Q: What does DFT-PBEsol give for ZrTa3Al2 (space group Fmm2)?
A: The formation energy per atom is -0.17 eV/atom.

Task: estimate the DFT (LDA) result for Cs2TeCl2Br4 (space group I4/mmm) (remark: doubtful: it includes the strain energy of another functional's geometry).
Answer: formation energy per atom -1.41 eV/atom

Q: What does PET-MAD-S 1.6 (machine-learned potential) give for the lead mercury sulfide Pb4HgS5 (space group I4/mmm)?
A: The formation energy per atom is -0.57 eV/atom.

Q: What does PET-OMAD-S (machine-learned potential) give for the niobium sulfide Nb3S (space group Pm-3n)?
A: The formation energy per atom is -0.24 eV/atom.